DFT results

compound & case & functional & ¹⁴N isotropic hyperfine coupling constant [MHz] & ¹⁴N anisotropic hyperfine constant b (A∥ = a + 2b) [MHz] & ¹⁴N quadrupole coupling constant e²qQ/h [MHz] & site spin magnetisation (Voronoi-cell integration) [electrons] \\
\hline
AlN & zinc–zinc complex (ZnAl–ZnAl), charge +1, spin 3/2, about Cs symmetry, nucleus: N with 3 Al at 1.89 to 1.91 Å and 1 Zn at 2.17 Å, with the most spin, mean of 2 alike & DD-PBE0 on HSE06 geometries & 5.02 & 9.32 & 5.20 & 0.583 \\